formula & system & method & remark & core-level Ni 2p3/2 binding-energy shift (relative to the substrate's own line) [eV] & initial-state part of the Ni 2p3/2 shift (relative to the substrate's own line) [eV] & final-state (screening) part of the Ni 2p3/2 shift (relative to the substrate's own line) [eV] \\
\hline
bare NiSi(010), in the setting Pnma, whose b is the shortest axis & surface Ni atom (bonded to 4 Si, and to Zr of the adsorbate; level with the adsorbate-free surface's top heavy atom) beside intact adsorbed ZrCp(NMe2)3, coverage 0.44 per nm² & r2SCAN ΔSCF on r2SCAN+rVV10 geometries & its lab check passed, but had no case like this; the thin slab distorts; the surface is metastable, as it has a lower form; partly dissociated, with a bond stretched by over 18% & -0.76 & -0.85 & 0.09 \\